According to LDA, CdO₂Pb [Pmm2] (under 8 GPa) has a theoretical band gap of 0.65 eV.